DFT results

Compound	Space group	Case	Theory	Remark	Result
Ta3C2	P-3m1	(10-13) surface	DFT-r2SCAN	-	surface energy 2.51 J/m²
Y3BiO6	Ia-3	-	DFT-PBEsol	-	bulk modulus 142 GPa
MgFeO2	I41/amd	-	DFT-r2SCAN	-	largest atomic moment 3.37 μB; magnetisation 0.00 T
ordered Ba0.5Ca0.5Th5P6	P63/mmc	-	DFT-r2SCAN	-	bulk modulus 97 GPa
WSnCs2N4	I-4	-	r2SCAN+rVV10	-	magnetic moment 0.00 μB per atom
PdLa2	Pnma	-	DFT-r2SCAN	-	shear modulus 13 GPa; Young's modulus 35 GPa
Sr2MnAlO5	Ima2	(211) surface	DFT-r2SCAN	may be polar	surface energy 1.34 J/m²
CdAg2GeTe3Se	Cm	-	the study of doping limits (r2SCAN+rVV10, against HSE06's band edges)	-	n-type doping limit below the conduction-band bottom 0.23 eV; p-type doping limit above the valence-band top 0.07 eV; lower doping limit 0.07 eV
Cu5Pt2	C2/m	-	DFT-r2SCAN	-	volume 12.7 Å³ per atom
Ti3Zn4Ge3O16 (1-11)	P1	-	DFT-r2SCAN	may be polar	surface energy 1.07 J/m²
Ru2FrP2	P4/nmm	-	DFT-r2SCAN	-	elongation of the equilibrium shape 1; flatness of the equilibrium shape 2.07; share of the equilibrium shape on its main form of face 51 %; mean surface energy of the equilibrium shape 0.46 J/m²; formation energy of a 5 nm particle -0.253 eV per atom; sphericity of the equilibrium shape 0.83
Ga5InPt6	P6/mmm	-	DFT-r2SCAN	-	magnetic moment 0.00 μB per atom
SnPbCo2W2Ta2	I4/mmm	-	DFT-r2SCAN	-	magnetic moment 0.00 μB per atom
LaO3 (001)	P-4m2	-	DFT-r2SCAN	-	ionization energy 5.37 eV
(CH4)(S8)	Imm2	-	DFT-HSE06	-	calculated band gap 3.72 eV
MoCd8Hg3Te8Se4 (013)	Cm	-	r2SCAN+rVV10	perhaps lowered by a distortion	surface energy 0.35 J/m²